First-principles data

When zincblende SiC is calculated with GFN1-xTB (tight binding), the computed direct gap E_g,dir is 3.830 eV. Measurements on it find a smallest direct gap of 6.0 eV (3C, 298 K).
When Y2Zr2O7 pyrochlore (+1.2% uniaxial strain along [001]) is calculated with HSE, the computed direct gap E_g,dir is 4.498 eV, the energy difference ΔE with respect to the unstrained lattice is 1.475 meV per atom and the uniaxial tensile stress (negative in compression) is 3.249 GPa.
When Lu2Cu2SrPbSe6 (Amm2, orthorhombic) is calculated with HISS, the computed direct gap E_g,dir is 2.678 eV.
When YF3 (Pmmn) is calculated with HSE, the computed direct gap E_g,dir is 9.173 eV.